Simulation summary

- NaLi2AsO4 in Pmn21: r²SCAN electron effective mass along b 0.52 m0, me*[001] 0.53 m0, electron effective mass along [100] 0.56 m0
- Ni₄Hf₃As₄ in I4̄2m: r²SCAN electron mass m* in the basal (ab) plane 0.44 m0, me*[001] 2.2 m0
- sodium tripolyphosphate (Na₅P₃O₁₀) in C2/c: r²SCAN electron effective mass at 3° from [101] 0.49 m0, me* perpendicular to that axis 0.54 m0
- Ti₂O₉P₂ in C2/m: r²SCAN electron effective mass along b 3.4 m0, effective electron mass along a* 3.6 m0, me*[001] 38 m0
- NH₄I₃ in Pnma: r2SCAN+rVV10 electron effective mass along [100] 1.1 m0, me*[001] 1.6 m0, electron effective mass along b 4.7 m0
- Na₂Ta₂P₆O₂₁ in P6₃/m: r²SCAN electron mass m* in the basal (ab) plane 1.8 m0, me*[001] 3.0 m0
- CoSr₃NaO₆ in R3̄c: r2SCAN+U electron mass m* in the basal (ab) plane 6.1 m0, me*[001] 6.1 m0
- Sr6TiRu2O12 in C2/m: r²SCAN electron effective mass along [100] 0.75 m0, electron effective mass along b 0.75 m0
- Zn₂CaNa₂S₄ in C2/m: r²SCAN electron effective mass along b 0.28 m0, me* at 25° from the (100) plane normal 0.29 m0, electron effective mass at 15° from [101̄] 0.34 m0
- C₆H₁₅ClN₂S in P1̄: r2SCAN+rVV10 me* at 10° from the (100) plane normal 5.0 m0, electron effective mass m* along a direction tilted 13° from the reciprocal axis b* 12 m0, electron mass 10° off the c-axis 18 m0
- PbCaLi₂Cl₆ in R3: r²SCAN electron mass m* in the basal (ab) plane 1.4 m0, me*[001] 1.1 m0
- Y₂TlRbS₄ in P6̄m2: r2SCAN+rVV10 electron mass m* in the basal (ab) plane 0.59 m0
- Na₂KH₃ in P3̄m1: r²SCAN electron mass m* in the basal (ab) plane 0.50 m0, me*[001] 0.63 m0
- C₂H₅N₅ in P3₁: r2SCAN+rVV10 electron mass m* in the basal (ab) plane 32 m0, me*[001] 12 m0
- BiEuBa₂O₆ in P1̄: r²SCAN electron effective mass at 6° from [011] 3.2 m0, electron effective mass at 6° from [011̄] 4.2 m0, me* at 3° from the (100) plane normal 15 m0
- PdHg₂Tl₂Cl₈ in C2/m: r2SCAN+rVV10 electron effective mass along b 0.86 m0, me* at 13° from the (100) plane normal 18 m0
- PbRb₄O₃ in Pbca: r²SCAN electron effective mass along [100] 0.71 m0, me*[001] 1.1 m0, electron effective mass along b 1.1 m0
- RaCrF6 in C2/m: r2SCAN+U electron mass 3° off the c-axis 10 m0, me* at 3° from the (100) plane normal 42 m0
- Pb₂Na₂O₃ in C2/m: r2SCAN+rVV10 electron effective mass along b 0.42 m0, out-of-plane (⊥ ab) electron effective mass m* 1.1 m0, electron effective mass along [100] 1.7 m0
- ZnDyCsSe₃ in Cmcm: r2SCAN+rVV10 electron effective mass along [100] 0.26 m0, me*[001] 1.3 m0, electron effective mass along b 2.2 m0
- Sr₂MnB₂O₆ in R3̄m: r2SCAN+U electron mass m* in the basal (ab) plane 0.66 m0, me*[001] 0.35 m0
- S₂ICl in P1̄: r2SCAN+rVV10 electron effective mass at 12° from [110] 1.1 m0, effective electron mass at 15° to the ab-plane normal 2.4 m0, effective electron mass at 23° to the a direction 11 m0
- C₁₆H₂₈Cl₂N₄PdS₂ in P1̄: r2SCAN+rVV10 me* along [110] 0.45 m0, electron effective mass at 9° from [11̄1̄] 42 m0
- K3AlP2 in P-1: r2SCAN+rVV10 me* at 31° from the (100) plane normal 0.34 m0, electron effective mass at 22° from [011̄] 0.37 m0, electron effective mass at 14° from [101] 0.40 m0
- CdMgBaBr₆ in P3̄1c: r2SCAN+rVV10 electron mass m* in the basal (ab) plane 0.44 m0, me*[001] 0.54 m0
- Bi₂Na₂K₃Cs in P3m1: r2SCAN+rVV10 electron mass m* in the basal (ab) plane 0.11 m0, me*[001] 0.16 m0
- Zn₂LaPN₄ in I4̄2m: r²SCAN electron mass m* in the basal (ab) plane 0.34 m0, me*[001] 0.38 m0
- Cu₂SmO₄ in C2/c: r²SCAN electron mass 17° off the c-axis 0.73 m0, electron effective mass along b 0.87 m0, me* at 17° from the (100) plane normal 8.5 m0
- C9H10BrIO in P-1: r2SCAN+rVV10 electron effective mass at 14° from the b axis 6.3 m0, me* at 21° from the (100) plane normal 23 m0
- PtTl₂Br₂Cl₄ in I4/mmm: r2SCAN+rVV10 electron mass m* in the basal (ab) plane 0.65 m0, me*[001] 0.43 m0
- InPSe₃S in P1: r2SCAN+rVV10 effective electron mass at 12° to the ab-plane normal 0.69 m0, electron effective mass at 19° from [11̄0] 1.0 m0, electron effective mass at 17° from [101̄] 1.1 m0
- Cs₅SbS₄Br₂ in Amm2: r2SCAN+rVV10 me*[001] 1.4 m0, electron effective mass along b 1.9 m0, electron effective mass along [100] 14 m0